Crystal  Space group  Functional  Result
Zn<sub>2</sub>AgBO<sub>4</sub>  I-42m  HSE06  HSE06 Fermi surface complexity factor for electrons 1; m<sub>e</sub>* (HSE06, lightest direction) 0.33 m_e; largest principal electron effective mass (HSE06) 0.35 m_e; assured n-type complexity factor calculated with the HSE06 hybrid functional 1; assured conduction-band density of states effective mass at the HSE06 level 0.33 m_e; minimum direct CB1–CB2 splitting near the CBM (HSE06, up to 5 eV) 4.63 eV
CuTaO3  Cmcm  HSE06  HSE06 Fermi surface complexity factor for electrons 3.1; m<sub>e</sub>* (HSE06, lightest direction) 0.34 m_e; largest principal electron effective mass (HSE06) 14.01 m_e; smallest HSE06 direct gap between the first and second conduction bands near the band edge 0.15 eV; assured n-type complexity factor calculated with the HSE06 hybrid functional 2.6; assured conduction-band density of states effective mass at the HSE06 level 0.99 m_e